Simulation summary

Calculations on bis(tert-butylimido)bis(dimethylamido)molybdenum adsorbed on a full inhibitor layer of (dimethylamino)trimethylsilane (bound by SiMe3(NMe2) + H* → SiC3H9* + C2H7N; 2.8 per nm²), less one molecule per cell, on a-SiO₂ with a surface OH coverage of 4.1 per nm² (1.45 nm² of surface per supercell) with transition-state theory on HSE06-D3(BJ)//r2SCAN+rVV10 (remark: not checked against measurements; one patch of a glass that a learned potential made; the slab has a lower form; with estimated vibrations) yield a log10 of the first-order rate constant for molecular desorption in s⁻¹ at 150 °C of 11.1 and a log10 of the first-order rate constant for molecular desorption in s⁻¹ at 250 °C of 12.7.